CoFe (R-3m) (started as CuPt type) was studied in DFT-PBEsol (remark: doubtful: it includes the strain energy of another functional's geometry), where its structural energy difference relative to the R-3m form equals -8.31 meV/atom.
Ni3Fe intermetallic (Fm-3m) was studied in DFT (r2SCAN) (remark: doubtful: it includes the strain energy of another functional's geometry), where its structural energy difference relative to the R-3m form equals 18.60 meV/atom.
Within DFT-PBEsol, zinc-blende SiSn (remark: doubtful: it includes the strain energy of another functional's geometry) is found to have a structural energy difference relative to the R-3m form of -82.61 meV/atom.
HfNbO4 (hafnium niobium oxide) (Cmmm) was studied in DFT-PBEsol (remark: doubtful: it includes the strain energy of another functional's geometry), where its structural energy difference relative to the R-3m form equals -39.91 meV/atom.
Pb2SSe (Pmm2) was studied in DFT (r2SCAN) (remark: doubtful: it includes the strain energy of another functional's geometry), where its structural energy difference relative to the R-3m form equals 10.63 meV/atom.
ScHO2 (P2_1/m) was studied in DFT (LDA) (remark: doubtful: it includes the strain energy of another functional's geometry), where its structural energy difference relative to the R-3m form equals 10.43 meV/atom.
SnGe (tin germanide) (P6_3mc) was studied in PET-OMAD-S (machine-learned potential), where its structural energy difference relative to the R-3m form equals -65.19 meV/atom.
HfZrSe4 (hafnium zirconium selenide) (P2_1/c) was studied in DFT-PBE, where its structural energy difference relative to the R-3m form equals -205.3 meV/atom.
HfZrO4 (hafnium zirconium oxide) (P2_1/c) was studied in vdW-DF-cx (remark: doubtful: it includes the strain energy of another functional's geometry), where its structural energy difference relative to the R-3m form equals 16.82 meV/atom.
Within SevenNet-0 (machine-learned potential), B1 GeC is found to have a structural energy difference relative to the R-3m form of 632.2 meV/atom.
Within PET-OMAD-S (machine-learned potential), HfSnSe4 (hafnium tin selenide) (Cmmm) is found to have a structural energy difference relative to the R-3m form of -19.55 meV/atom.
Within DFT (LDA), beta-MgCl2 (remark: doubtful: it includes the strain energy of another functional's geometry) is found to have a structural energy difference relative to the R-3m form of 0.06 meV/atom.
Within DFT-PBEsol, 2H delafossite AuAlO2 is found to have a structural energy difference relative to the R-3m form of 0.06 meV/atom.
Mg3ZnO4 (Pm-3m) was studied in PBE+D4, where its structural energy difference relative to the R-3m form equals -1.66 meV/atom.
Within PET-OMAD-S (machine-learned potential), Sb (R-3m) (remark: doubtful: it includes the strain energy of another functional's geometry) is found to have a structural energy difference relative to the R-3m form of 0.25 meV/atom.
Within DFT-PBEsol, TiZrO4 (titanium zirconium oxide) (Cmmm) is found to have a structural energy difference relative to the R-3m form of -89.57 meV/atom.
Within PW91, wurtzite SiGe (remark: doubtful: it includes the strain energy of another functional's geometry) is found to have a structural energy difference relative to the R-3m form of 20.62 meV/atom.
In2PAs (R3m) was studied in PET-OMat-S (machine-learned potential), where its structural energy difference relative to the R-3m form equals -217.2 meV/atom.
Within DFT-PBE, HfTaO4 (hafnium tantalum oxide) (I4_1/a) is found to have a structural energy difference relative to the R-3m form of -20.38 meV/atom.
AgBiS2 (silver bismuth sulfide) (R-3m) (started as P-3m1) was studied in PBEsol+D3(BJ) (remark: doubtful: it includes the strain energy of another functional's geometry), where its structural energy difference relative to the R-3m form equals 0.27 meV/atom.
Within DFT (r2SCAN), ZrCl (zirconium chloride) (P6_3mc) (remark: doubtful: it includes the strain energy of another functional's geometry) is found to have a structural energy difference relative to the R-3m form of 519.2 meV/atom.
Within DFT-PBE, GaSb (Fm-3m) (remark: doubtful: it includes the strain energy of another functional's geometry) is found to have a structural energy difference relative to the R-3m form of -117.0 meV/atom.
2H-SiC was studied in DFT (LDA) (remark: doubtful: it includes the strain energy of another functional's geometry), where its structural energy difference relative to the R-3m form equals -337.6 meV/atom.
Within MACE-MPA-0 (machine-learned potential), GeSb2Te4 (R3m) (remark: doubtful: it includes the strain energy of another functional's geometry) is found to have a structural energy difference relative to the R-3m form of -115.7 meV/atom.